Cl diffusion along the Σ27 (115)[1-10] symmetric tilt grain boundary in fcc Cu was studied in DFT (PBEsol) (remark: the same calculation in r2SCAN missed its lab check), where its relative stability of substitutional Cl (energy above the lowest-energy Cl state there) equals 0.00 eV, its energy difference between the substitutional Cl–vacancy pair on Cu sites and the most stable state of Cl there equals 0.40 eV and its relative energy of the Cl interstitial or interstitialcy, referenced to the most stable Cl state there equals 0.68 eV.
Within r2SCAN meta-GGA, grain-boundary diffusion of Cl in the Σ9 (114)[1-10] symmetric tilt boundary of bcc Mo (remark: this method missed its lab check) is found to have a relative stability of substitutional Cl (energy above the lowest-energy Cl state there) of 0.56 eV, an energy difference between the substitutional Cl–vacancy pair on Mo sites and the most stable state of Cl there of 1.47 eV and a relative energy of the Cl interstitial or interstitialcy, referenced to the most stable Cl state there of 0.00 eV.